{"formula": "(001)-oriented orthorhombic CoPt₂ surface", "sg": "Cmcm", "case": "5.7 Å thin film", "xc": "PBEsol+DMFT", "maximum long-time d-shell magnetic moment in the paramagnetic phase [Bohr magnetons]": 1.708, "maximum equal-time d-shell moment [Bohr magnetons]": 1.953}
{"formula": "(0001)-oriented hexagonal elemental manganese surface", "sg": "P6₃/mmc", "case": "15.9 Å thin film", "xc": "PBEsol+DMFT", "maximum long-time d-shell magnetic moment in the paramagnetic phase [Bohr magnetons]": 0.664, "maximum equal-time d-shell moment [Bohr magnetons]": 2.267, "mass enhancement factor": 1.642}